Relaxed structures from a DFT study of these cases:
- W on Ga's site with added H near the interface of amorphous Al2O3 on β-Ga2O3(-201)
- W on Ga's site near the interface of amorphous Al2O3 on β-Ga2O3(-201)

They can include metastable forms and reference structures, such as a clean host or a free molecule. Learned potentials proposed many of the starting structures, and made any amorphous part.

A periodic cell (Al48Ga59HO162W, charge -2), relaxed in r2SCAN:
271
Lattice="10.5862 0 0 0.3246 10.5813 0 0 0 25.3893" pbc="T T T"
Al 0.481 9.957 0.018
Ga 5.979 8.702 0.104
Ga 3.696 6.675 0.201
Ga 9.895 2.275 0.327
Ga 7.837 0.154 0.394
Ga 1.711 4.248 0.441
O 3.396 4.871 0.835
O 5.465 6.952 0.786
O 7.613 9.093 1.04
O 0.998 2.688 1.096
O 6.233 4.025 1.141
O 0.41 5.524 1.073
O 4.785 9.964 1.102
O 9.609 0.479 1.174
O 3.903 1.924 1.227
O 8.405 6.142 1.158
O 6.665 1.436 1.266
O 2.631 7.698 1.291
O 10.506 8.5 1.312
O 1.869 10.439 1.314
O 8.851 3.393 1.426
Ga 6.48 5.891 2.005
Ga 4.364 3.765 2.076
Ga 2.098 1.609 2.22
Ga 1.058 7.195 2.246
Ga 8.708 8.035 2.173
Ga 3.238 9.285 2.157
Ga 5.097 0.796 2.399
Ga 7.296 2.899 2.459
Ga 9.408 4.953 2.475
Ga 10.859 10.119 2.621
O 4.968 5.311 3.122
O 2.79 3.211 3.163
O 7.146 7.364 3.151
O 3.34 0.395 3.287
O 5.527 2.534 3.323
O 9.914 6.721 3.26
O 7.687 4.642 3.35
O 2.097 6.032 3.419
O 4.314 8.193 3.407
O 1.506 8.84 3.407
O 0.65 1.08 3.486
O 9.279 9.45 3.453
O 6.476 10.261 3.508
O 8.346 1.767 3.592
O 10.547 3.934 3.572
Ga 3.811 6.499 3.942
Ga 6.014 8.538 4.009
Ga 10.03 2.268 4.143
Ga 1.686 4.36 4.066
Ga 7.816 0.104 4.155
Ga 3.214 0.534 5.145
Ga 9.771 6.89 5.136
Ga 5.401 2.654 5.181
Ga 7.581 4.771 5.199
Ga 1.402 8.963 5.251
O 4.918 0.965 5.705
O 7.101 3.08 5.737
O 9.287 5.207 5.716
O 0.875 7.279 5.723
O 3.097 9.438 5.725
O 3.698 6.612 5.843
O 4.244 3.848 5.918
O 1.513 4.492 5.924
O 6.441 5.971 5.94
O 5.895 8.714 5.886
O 7.709 0.259 5.992
O 2.079 1.722 5.955
O 9.889 2.387 5.989
O 8.629 8.065 5.95
O 10.809 10.166 5.987
Ga 4.878 5.388 6.933
Ga 4.13 8.355 6.917
Ga 0.521 1.137 6.996
Ga 8.129 2.024 7.008
Ga 2.699 3.259 6.967
Ga 10.31 4.147 6.98
Ga 1.916 6.24 6.95
Ga 7.087 7.491 6.979
Ga 9.259 9.583 7.017
Ga 6.285 10.482 6.961
O 3.132 5.026 7.949
O 2.555 7.794 7.918
O 9.325 0.773 8.004
O 6.567 1.445 7.996
O 0.931 2.901 7.978
O 8.758 3.568 8.005
O 0.371 5.659 7.994
O 5.311 7.139 7.955
O 7.479 9.238 7.996
O 4.745 9.893 7.955
O 1.575 0.047 8.189
O 3.745 2.191 8.187
O 5.934 4.307 8.167
O 8.14 6.42 8.215
O 10.304 8.496 8.226
Ga 3.267 0.499 8.742
Ga 5.426 2.649 8.779
Ga 7.606 4.763 8.795
Ga 1.413 8.95 8.785
Ga 9.828 6.828 8.872
Ga 0.76 3.055 9.849
Ga 2.994 5.19 9.821
Ga 5.192 7.295 9.834
Ga 9.18 0.921 9.877
Ga 7.348 9.387 9.875
O 0.308 1.348 10.344
O 4.718 5.597 10.312
O 2.464 3.503 10.358
O 6.893 7.692 10.396
O 9.049 9.804 10.401
O 1.85 6.437 10.525
O 5.863 0.018 10.63
O 3.152 0.634 10.587
O 8.04 2.136 10.644
O 5.28 2.786 10.631
O 7.492 4.886 10.648
O 4.016 8.477 10.585
O 1.264 9.122 10.631
O 10.242 4.27 10.656
O 9.708 6.974 10.723
Ga 1.306 0.269 11.623
Ga 3.489 2.35 11.577
Ga 5.73 4.566 11.614
Ga 6.479 1.561 11.684
Ga 8.697 3.688 11.702
Ga 7.92 6.637 11.723
Ga 2.461 7.905 11.658
Ga 10.065 8.734 11.698
Ga 4.636 9.99 11.652
Ga 0.431 5.714 11.834
O 3.959 4.145 12.37
O 1.931 1.775 12.54
O 6.29 6.088 12.619
O 10.664 10.312 12.616
O 4.699 1.254 12.732
O 6.86 3.306 12.715
O 8.498 8.193 12.679
O 2.874 9.624 12.676
O 7.52 0.458 12.845
O 9.754 2.6 12.839
O 9.056 5.402 12.803
O 0.682 7.635 12.82
O 5.666 8.908 12.829
O 3.443 6.812 12.877
W 2.583 4.996 13.327
Ga 9.22 0.942 13.388
Ga 0.887 3.1 13.42
Ga 7.338 9.37 13.449
Ga 5.141 7.242 13.478
H 2.626 3.447 13.919
Al 6.811 3.379 14.538
Al 2.743 9.78 14.468
Al 4.625 1.262 14.569
Al 8.959 5.502 14.644
Al 0.503 7.657 14.632
O 4.412 10.195 14.94
O 6.282 1.739 15.003
O 8.466 3.833 15.053
O 5.52 4.482 15.055
O 2.56 5.318 15.126
O 10.639 5.972 15.09
O 1.284 0.322 15.18
O 9.046 0.967 15.213
O 2.11 8.266 15.177
O 0.62 2.933 15.281
O 5.243 7.41 15.288
O 7.223 9.472 15.283
O 3.528 2.388 15.422
O 7.838 6.649 15.38
O 9.915 8.74 15.423
Al 3.869 4.178 15.949
Al 1.824 1.823 16.103
Al 7.256 0.668 16.172
Al 9.557 2.71 16.223
Al 5.998 5.958 16.215
Al 5.5 9.041 16.164
Al 10.42 10.342 16.235
Al 8.35 8.171 16.381
Al 1.146 5.129 16.496
Al 2.319 8.276 16.989
O 5.612 0.119 17.06
O 7.954 2.227 17.097
O 4.459 5.451 17.084
O 0.049 1.363 17.186
O 10.309 4.204 17.236
O 2.475 3.993 17.259
O 1.41 6.761 17.34
O 3.908 9.061 17.263
O 8.693 10.19 17.267
O 7.033 5.029 17.352
O 6.652 8.022 17.358
O 0.993 9.424 17.475
O 2.56 1.021 17.563
O 9.25 7.155 17.719
Al 4.062 0.169 17.909
Al 1.053 0.4 18.298
O 5.238 3.199 18.309
Al 7.053 3.299 18.262
Al 8.175 5.859 18.351
Al 3.898 4.355 18.516
Al 0.269 7.409 18.677
Al 7.865 0.456 18.874
Al 10.181 4.086 18.983
Al 6.609 8.246 19.124
O 8.455 4.237 19.153
O 6.861 1.802 19.378
O 4.351 0.529 19.627
O 10.71 5.737 19.573
O 2.117 7.92 19.614
O 4.153 5.638 19.747
O 7.438 6.753 19.707
O 7.591 9.55 19.736
O 4.928 8.417 19.752
O 9.24 0.579 19.911
O 0.434 2.854 19.889
O 3.414 3.148 19.946
O 1.208 0.148 19.969
Al 5.198 2.269 20.019
O 10.313 8.54 19.954
Al 3.625 7.246 20.158
Al 1.938 3.127 20.793
Al 1.261 9.092 20.84
Al 4.439 9.832 20.796
Al 10.58 1.256 20.91
Al 9.086 9.561 20.884
O 5.849 3.787 20.988
Al 5.006 5.327 21.342
Al 0.319 5.853 21.316
Al 7.965 6.471 21.376
O 1.61 4.677 21.724
O 2.938 9.458 21.77
O 5.369 1.513 21.902
O 1.596 1.853 21.943
O 9.242 5.251 21.862
O 4.079 6.92 21.862
O 8.654 7.999 21.926
O 0.929 7.345 22.017
O 10.64 10.218 21.961
O 6.396 6.273 22.091
O 5.539 9.368 22.108
O 9.512 2.198 22.245
O 8.162 10.525 22.338
Al 6.162 0.148 22.698
Al 5.603 3.136 22.689
O 4.289 4.431 22.782
Al 5.49 7.682 22.817
Al 8.9 3.733 22.879
Al 9.284 0.637 23.2
Al 2.649 4.772 23.168
O 7.204 3.704 23.472
Al 3.126 9.427 23.547
Al 1.756 1.736 23.658
Al 0.998 7.386 23.744
Al 8.631 8.303 23.66
O 6.93 7.977 24.001
O 3.064 0.546 24.107
O 2.074 3.415 24.165
O 2.205 6.141 24.241
O 4.289 8.192 24.222
O 9.883 7.054 24.25
O 1.554 8.963 24.277
O 0.26 1.041 24.363
O 5.275 2.437 24.382
O 9.757 4.139 24.415
O 9.43 9.731 24.414
O 6.228 10.532 24.488
O 8.272 1.688 24.684
Al 4.51 0.996 25.119
Al 6.823 2.901 25.099
Al 9.598 5.661 25.288

A periodic cell (Al48Ga59HO162W, charge -2), relaxed in r2SCAN:
271
Lattice="10.5862 0 0 0.3246 10.5813 0 0 0 25.3893" pbc="T T T"
Al 0.486 9.951 0.017
Ga 5.981 8.694 0.095
Ga 3.693 6.669 0.197
Ga 9.893 2.271 0.329
Ga 7.837 0.149 0.395
Ga 1.709 4.242 0.438
O 3.392 4.865 0.842
O 5.461 6.947 0.787
O 7.612 9.087 1.039
O 0.995 2.685 1.101
O 6.23 4.021 1.149
O 0.41 5.52 1.08
O 4.783 9.951 1.104
O 9.61 0.472 1.176
O 3.897 1.914 1.231
O 8.405 6.138 1.162
O 6.661 1.426 1.273
O 2.631 7.687 1.299
O 10.504 8.492 1.32
O 1.867 10.43 1.318
O 8.848 3.384 1.437
Ga 6.471 5.886 2.01
Ga 4.357 3.758 2.082
Ga 2.092 1.6 2.223
Ga 1.054 7.185 2.247
Ga 8.702 8.029 2.174
Ga 3.238 9.276 2.157
Ga 5.093 0.785 2.399
Ga 7.288 2.892 2.464
Ga 9.401 4.945 2.478
Ga 10.852 10.11 2.621
O 4.959 5.307 3.131
O 2.782 3.203 3.171
O 7.138 7.359 3.157
O 3.333 0.382 3.294
O 5.516 2.527 3.326
O 9.907 6.713 3.267
O 7.681 4.636 3.36
O 2.086 6.027 3.437
O 4.304 8.188 3.424
O 1.497 8.831 3.415
O 0.641 1.072 3.489
O 9.271 9.443 3.462
O 6.467 10.251 3.515
O 8.334 1.759 3.599
O 10.537 3.93 3.585
Ga 3.8 6.494 3.954
Ga 6.005 8.531 4.021
Ga 10.019 2.259 4.144
Ga 1.678 4.35 4.075
Ga 7.805 0.097 4.161
Ga 9.758 6.886 5.137
Ga 3.203 0.515 5.152
Ga 5.383 2.646 5.185
Ga 7.57 4.763 5.209
Ga 1.385 8.955 5.253
O 4.908 0.951 5.704
O 7.081 3.074 5.741
O 9.275 5.208 5.734
O 0.857 7.276 5.748
O 3.075 9.426 5.755
O 4.224 3.845 5.918
O 1.5 4.486 5.939
O 6.426 5.964 5.949
O 3.678 6.609 5.865
O 5.877 8.706 5.903
O 7.692 0.252 6.002
O 2.063 1.708 5.952
O 9.868 2.377 5.99
O 8.615 8.055 5.964
O 10.795 10.157 5.997
Ga 4.869 5.376 6.94
Ga 4.109 8.346 6.948
Ga 0.504 1.13 6.993
Ga 8.108 2.021 7.017
Ga 2.689 3.237 6.97
Ga 10.293 4.138 6.989
Ga 1.908 6.23 6.957
Ga 7.064 7.487 6.985
Ga 9.236 9.585 7.017
Ga 6.261 10.482 6.978
O 9.312 0.766 8.018
O 6.551 1.439 8.01
O 0.903 2.883 7.969
O 8.73 3.57 7.998
O 3.122 5.02 7.961
O 0.375 5.65 8.031
O 5.291 7.129 7.977
O 2.534 7.766 7.979
O 7.464 9.232 8.008
O 4.722 9.886 7.974
O 3.763 2.153 8.147
O 1.558 0.051 8.211
O 5.914 4.293 8.174
O 8.108 6.41 8.229
O 10.283 8.5 8.234
Ga 3.252 0.499 8.78
Ga 5.41 2.639 8.81
Ga 7.581 4.748 8.825
Ga 9.794 6.829 8.839
Ga 1.389 8.962 8.795
Ga 0.739 3.024 9.838
Ga 3.036 5.099 9.827
Ga 9.171 0.89 9.892
Ga 5.173 7.283 9.857
Ga 7.347 9.386 9.886
O 2.504 3.378 10.199
O 4.736 5.571 10.332
O 0.295 1.325 10.38
O 6.882 7.689 10.402
O 9.058 9.77 10.419
O 5.857 0.022 10.619
O 3.122 0.64 10.625
O 7.989 2.096 10.621
O 10.108 4.198 10.559
O 4.037 8.511 10.598
O 5.245 2.804 10.665
O 7.445 4.881 10.672
O 9.736 6.951 10.71
O 1.264 9.052 10.655
O 2.072 6.249 10.916
Ga 3.448 2.401 11.635
Ga 1.324 0.319 11.688
Ga 6.45 1.543 11.698
Ga 8.592 3.608 11.689
Ga 5.635 4.562 11.712
Ga 7.825 6.643 11.738
Ga 2.53 7.994 11.718
Ga 10.112 8.697 11.715
Ga 4.657 10.023 11.684
Ga 10.647 5.59 11.804
H 1.652 4.173 11.925
O 3.797 4.158 12.46
O 1.929 1.832 12.621
O 6.244 6.101 12.648
O 10.688 10.278 12.64
O 4.71 1.244 12.722
O 6.828 3.294 12.726
O 8.531 8.169 12.677
O 2.886 9.688 12.71
O 7.552 0.461 12.836
O 9.748 2.611 12.818
O 8.944 5.397 12.796
O 5.715 8.93 12.841
W 2.275 5.315 12.93
O 0.811 7.551 12.899
O 3.495 6.949 12.979
Ga 9.254 0.951 13.396
Ga 0.886 3.225 13.447
Ga 7.389 9.378 13.465
Ga 5.17 7.289 13.556
Al 2.751 9.83 14.52
Al 4.628 1.289 14.553
Al 6.82 3.386 14.56
Al 8.934 5.529 14.662
Al 0.541 7.669 14.707
O 2.487 5.186 14.92
O 6.285 1.748 15.002
O 8.473 3.852 15.046
O 5.551 4.522 15.016
O 4.429 10.23 14.963
O 10.599 6 15.089
O 1.295 0.389 15.204
O 9.07 0.993 15.216
O 3.498 2.472 15.247
O 2.137 8.314 15.22
O 0.634 3.001 15.287
O 7.25 9.497 15.292
O 7.827 6.682 15.385
O 5.268 7.447 15.351
O 9.936 8.771 15.435
Al 3.808 4.267 15.766
Al 1.883 1.94 16.103
Al 7.272 0.692 16.183
Al 9.572 2.733 16.231
Al 5.987 5.949 16.209
Al 5.53 9.071 16.201
Al 10.463 10.382 16.238
Al 1.169 5.074 16.352
Al 8.366 8.203 16.398
O 4.417 5.437 17.014
Al 2.347 8.281 17.031
O 5.638 0.148 17.073
O 7.956 2.257 17.076
O 0.057 1.406 17.203
O 2.478 3.924 17.161
O 10.313 4.224 17.216
O 1.421 6.746 17.289
O 3.934 9.09 17.29
O 8.712 10.217 17.277
O 7.017 5.05 17.361
O 6.689 8.073 17.382
O 2.606 1.072 17.54
O 1.03 9.461 17.471
O 9.261 7.16 17.714
Al 4.086 0.197 17.913
Al 1.097 0.442 18.275
O 5.261 3.192 18.31
Al 7.066 3.304 18.263
Al 8.184 5.865 18.342
Al 3.899 4.327 18.432
Al 0.285 7.379 18.652
Al 7.88 0.449 18.888
Al 10.202 4.091 18.957
O 8.472 4.244 19.137
Al 6.634 8.25 19.14
O 6.884 1.803 19.378
O 4.367 0.531 19.634
O 10.731 5.732 19.567
O 2.148 7.923 19.564
O 4.169 5.618 19.694
O 7.458 6.752 19.707
O 4.95 8.409 19.753
O 7.611 9.55 19.757
O 1.228 0.16 19.949
O 9.251 0.573 19.927
O 0.441 2.858 19.881
O 3.413 3.144 19.91
O 10.341 8.527 19.937
Al 5.212 2.275 20.007
Al 3.648 7.226 20.118
Al 1.95 3.126 20.778
Al 1.285 9.095 20.805
Al 4.45 9.822 20.789
Al 10.595 1.256 20.902
Al 9.115 9.547 20.881
O 5.859 3.776 20.983
Al 5.006 5.312 21.31
Al 0.328 5.843 21.309
Al 7.975 6.458 21.375
O 1.618 4.668 21.719
O 4.083 6.903 21.828
O 2.944 9.45 21.756
O 5.388 1.507 21.908
O 1.607 1.854 21.935
O 9.252 5.239 21.861
O 8.674 7.984 21.921
O 0.948 7.332 22.005
O 10.662 10.209 21.955
O 6.399 6.261 22.078
O 5.542 9.361 22.11
O 9.522 2.191 22.251
O 8.175 10.501 22.352
Al 6.173 0.137 22.697
Al 5.611 3.132 22.686
O 4.292 4.422 22.766
Al 5.49 7.666 22.801
Al 8.909 3.726 22.882
Al 9.301 0.625 23.195
Al 2.654 4.763 23.162
O 7.21 3.701 23.474
Al 3.13 9.42 23.534
Al 1.76 1.73 23.65
Al 1.003 7.381 23.73
Al 8.635 8.305 23.651
O 6.934 7.969 23.992
O 3.068 0.538 24.101
O 2.078 3.409 24.165
O 2.209 6.133 24.239
O 9.89 7.052 24.247
O 4.289 8.176 24.209
O 1.561 8.954 24.276
O 0.266 1.035 24.364
O 5.276 2.438 24.386
O 9.759 4.135 24.423
O 9.441 9.725 24.417
O 6.229 10.526 24.49
O 8.272 1.685 24.693
Al 4.51 0.993 25.115
Al 6.824 2.9 25.1
Al 9.601 5.663 25.289

A periodic cell (Al48Ga59HO162W, charge -3, net moment 1 μB), relaxed in r2SCAN:
271
Lattice="10.5862 0 0 0.3246 10.5813 0 0 0 25.3893" pbc="T T T"
Al 0.492 9.951 0.018
Ga 5.987 8.693 0.092
Ga 3.699 6.67 0.197
Ga 9.9 2.273 0.327
Ga 7.846 0.15 0.397
Ga 1.716 4.245 0.432
O 3.4 4.865 0.838
O 5.469 6.947 0.785
O 7.619 9.086 1.035
O 1.004 2.686 1.096
O 6.238 4.02 1.148
O 0.415 5.52 1.075
O 4.789 9.951 1.105
O 9.619 0.475 1.175
O 3.905 1.914 1.231
O 8.409 6.138 1.162
O 6.67 1.424 1.279
O 2.638 7.69 1.297
O 10.512 8.494 1.319
O 1.875 10.433 1.318
O 8.855 3.387 1.435
Ga 6.48 5.888 2.013
Ga 4.366 3.759 2.082
Ga 2.1 1.604 2.223
Ga 8.71 8.031 2.175
Ga 3.244 9.277 2.164
Ga 1.061 7.189 2.251
Ga 5.1 0.786 2.404
Ga 7.299 2.892 2.469
Ga 9.408 4.946 2.482
Ga 10.862 10.115 2.623
O 4.966 5.309 3.128
O 2.79 3.207 3.17
O 7.144 7.364 3.155
O 3.34 0.387 3.297
O 5.526 2.529 3.327
O 9.913 6.716 3.265
O 7.688 4.64 3.362
O 2.098 6.027 3.428
O 4.316 8.185 3.418
O 1.507 8.836 3.414
O 0.653 1.077 3.49
O 9.279 9.447 3.455
O 6.478 10.254 3.519
O 8.355 1.76 3.6
O 10.548 3.927 3.579
Ga 3.81 6.494 3.959
Ga 6.014 8.532 4.029
Ga 1.685 4.355 4.078
Ga 7.818 0.099 4.167
Ga 10.036 2.262 4.165
Ga 9.761 6.891 5.141
Ga 3.205 0.524 5.16
Ga 5.395 2.652 5.189
Ga 7.582 4.768 5.218
Ga 1.392 8.965 5.259
O 4.907 0.964 5.711
O 7.099 3.071 5.725
O 9.292 5.207 5.723
O 0.868 7.278 5.723
O 3.09 9.425 5.737
O 4.237 3.844 5.928
O 1.508 4.492 5.936
O 6.434 5.973 5.944
O 3.687 6.605 5.861
O 5.882 8.711 5.905
O 7.705 0.257 6.002
O 2.071 1.719 5.968
O 9.899 2.389 6.009
O 8.617 8.063 5.957
O 10.802 10.171 5.99
Ga 4.883 5.385 6.95
Ga 1.908 6.241 6.948
Ga 0.514 1.138 7.025
Ga 8.115 2.024 7.026
Ga 2.692 3.251 6.979
Ga 10.3 4.151 7.014
Ga 7.073 7.489 7.002
Ga 4.116 8.357 6.959
Ga 9.251 9.585 7.026
Ga 6.269 10.482 6.977
O 9.328 0.774 8.018
O 6.538 1.45 7.981
O 0.944 2.926 8.023
O 8.722 3.58 7.977
O 3.124 5.017 7.956
O 0.377 5.671 8.018
O 5.289 7.136 7.986
O 2.537 7.777 7.952
O 7.47 9.232 7.999
O 4.719 9.915 7.961
O 1.581 0.049 8.19
O 5.928 4.297 8.167
O 8.126 6.406 8.22
O 10.306 8.494 8.216
O 3.704 2.227 8.255
Ga 3.258 0.514 8.805
Ga 5.417 2.646 8.815
Ga 7.591 4.754 8.847
Ga 1.408 8.964 8.809
Ga 9.802 6.838 8.869
Ga 3.03 5.217 9.799
Ga 9.213 0.898 9.908
Ga 0.74 3.103 9.899
Ga 5.154 7.289 9.895
Ga 7.345 9.368 9.885
O 0.34 1.376 10.345
O 4.733 5.564 10.346
O 6.881 7.671 10.386
O 9.059 9.771 10.376
O 10.002 4.221 10.482
O 3.132 0.68 10.635
O 7.993 2.073 10.598
O 5.271 2.743 10.645
O 2.351 3.688 10.648
O 3.995 8.505 10.601
O 1.269 9.137 10.634
O 6.168 10.562 10.607
O 7.414 4.875 10.683
O 9.71 6.962 10.721
O 2.011 6.362 10.787
Ga 1.324 0.317 11.664
Ga 6.455 1.506 11.669
Ga 8.571 3.604 11.682
Ga 5.648 4.527 11.744
Ga 10.056 8.775 11.74
Ga 4.632 9.984 11.686
Ga 3.518 2.367 11.763
Ga 10.649 5.566 11.766
Ga 7.816 6.643 11.759
Ga 2.416 7.981 11.785
O 10.621 10.42 12.545
O 4.083 3.961 12.617
O 4.748 1.15 12.738
O 1.961 1.755 12.668
O 6.891 3.247 12.722
W 2.294 5.094 12.719
O 6.236 6.094 12.657
O 8.47 8.192 12.662
O 2.885 9.678 12.713
O 7.51 0.429 12.837
O 9.709 2.616 12.808
O 8.954 5.413 12.809
O 5.657 8.876 12.847
O 3.408 6.856 12.944
O 0.695 7.904 12.877
Ga 9.186 0.979 13.4
Ga 0.865 3.165 13.405
H 0.983 5.862 13.373
Ga 5.075 7.228 13.54
Ga 7.317 9.354 13.468
Al 6.848 3.358 14.543
Al 2.743 9.821 14.511
Al 4.656 1.242 14.562
Al 0.532 7.684 14.647
Al 8.936 5.526 14.674
O 2.51 5.045 14.803
O 6.306 1.727 15.009
O 5.604 4.499 15.021
O 4.426 10.194 14.978
O 8.487 3.842 15.061
O 1.286 0.358 15.235
O 9.057 0.984 15.223
O 10.567 6.042 15.155
O 2.141 8.29 15.2
O 3.531 2.409 15.259
O 0.623 2.958 15.259
O 5.255 7.421 15.338
O 7.237 9.482 15.297
O 7.817 6.666 15.405
O 9.933 8.773 15.437
Al 3.836 4.227 15.679
Al 1.905 1.954 16.109
Al 7.281 0.673 16.186
Al 9.584 2.718 16.228
Al 5.998 5.927 16.188
Al 5.525 9.044 16.191
Al 10.486 10.373 16.214
Al 1.198 5.059 16.274
Al 8.375 8.199 16.395
O 4.406 5.4 16.967
Al 2.356 8.252 16.992
O 5.637 0.132 17.077
O 7.967 2.24 17.097
O 2.477 3.873 17.111
O 0.05 1.379 17.215
O 10.339 4.205 17.196
O 1.467 6.715 17.297
O 3.934 9.062 17.297
O 8.705 10.199 17.282
O 7.006 5.047 17.382
O 6.688 8.061 17.381
O 2.606 1.049 17.546
O 1.034 9.417 17.48
O 9.27 7.16 17.719
Al 4.085 0.174 17.907
Al 1.1 0.408 18.264
O 5.266 3.18 18.308
Al 7.073 3.303 18.261
Al 8.191 5.867 18.337
Al 3.898 4.313 18.38
Al 0.307 7.382 18.631
Al 7.882 0.453 18.878
Al 10.22 4.092 18.932
O 8.49 4.245 19.13
Al 6.639 8.249 19.132
O 6.886 1.802 19.39
O 4.368 0.52 19.633
O 10.745 5.73 19.558
O 2.149 7.911 19.592
O 4.178 5.604 19.668
O 7.463 6.751 19.707
O 4.957 8.399 19.755
O 7.61 9.55 19.759
O 1.224 0.15 19.946
O 9.246 0.567 19.932
O 0.439 2.858 19.882
O 3.412 3.138 19.897
O 10.345 8.518 19.938
Al 5.208 2.271 19.99
Al 3.655 7.21 20.099
Al 1.952 3.123 20.767
Al 1.288 9.085 20.804
Al 4.45 9.812 20.785
Al 10.598 1.252 20.889
Al 9.117 9.541 20.869
O 5.862 3.767 20.981
Al 5.008 5.301 21.292
Al 0.334 5.843 21.296
Al 7.979 6.455 21.369
O 1.623 4.666 21.714
O 4.087 6.889 21.816
O 2.946 9.451 21.761
O 5.386 1.5 21.916
O 1.611 1.853 21.93
O 9.258 5.239 21.86
O 8.675 7.981 21.919
O 0.945 7.327 22.012
O 10.665 10.207 21.956
O 6.403 6.252 22.073
O 5.541 9.353 22.11
O 9.525 2.188 22.252
O 8.177 10.491 22.361
Al 6.173 0.13 22.695
Al 5.614 3.126 22.682
O 4.296 4.417 22.76
Al 5.491 7.656 22.792
Al 8.914 3.726 22.875
Al 9.308 0.62 23.188
Al 2.659 4.763 23.153
O 7.215 3.698 23.471
Al 3.133 9.417 23.534
Al 1.765 1.73 23.644
Al 8.637 8.31 23.645
Al 1.003 7.377 23.734
O 6.936 7.966 23.989
O 3.07 0.537 24.104
O 2.083 3.408 24.16
O 2.211 6.128 24.239
O 4.29 8.168 24.204
O 9.889 7.054 24.251
O 1.565 8.951 24.279
O 0.272 1.034 24.363
O 5.281 2.438 24.389
O 9.761 4.135 24.421
O 9.447 9.725 24.42
O 6.229 10.522 24.49
O 8.276 1.686 24.696
Al 4.514 0.992 25.116
Al 6.831 2.901 25.099
Al 9.603 5.662 25.289
